RbKMg2BiSb (Amm2) by DFT-PBEsol -> atomic volume 33 A^3/atom